| formula | system | method | remark | shortest distance across the vacancy, W-W [Å] |
|---|---|---|---|---|
| W vacancy in a stack of amorphous HfO2 between W(110) electrodes with 6.2 more O per nm² | outermost electrode layer at interface 1, site coordinated by 2 O + 6 W, 8.8×10¹³ cm⁻² | r2SCAN | one site in one model | 2.68 |